First-principles data

Task: estimate the HSE result for Hg2Cd4S3Se3 in P3m1.
Answer: volume 27.4 Å³ per atom

Task: estimate the r²SCAN result for PtRuSi2Zr2 in No. 31.
Answer: elastic Debye temperature 447.0 K

Q: What does WC give for FRbS2Sn in No. 11?
A: The computed smallest direct gap is 1.683 eV.

Task: estimate the r²SCAN result for D019 Fe3Sn (under uniaxial strain of +1% in the [1-100] direction).
Answer: lowest optical phonon at the zone centre (negative if imaginary) 99.69 cm⁻¹

Task: estimate the GGA-PBEsol result for AgBa2CPd in No. 123.
Answer: energy of formation -0.04 eV per atom

Q: What does GGA-PBEsol give for NSc in No. 136?
A: The highest zone-centre vibration of the computed cell is 652.0 cm⁻¹.

Q: What does r²SCAN+rVV10 give for Hf2Se4Te2Zr in No. 156 (pressurized to 3 GPa)?
A: The density of states within about 0.2 eV of the Fermi level is 0.179 states/eV per atom.

Task: estimate the HSE06+D3 result for As2F2O6Ti in No. 147 (constrained to the TiP2O6F2 lattice).
Answer: mean distance to the nearest neighbour 1.689 Å and mean distance from the As site to its 4 nearest neighbours 1.667 Å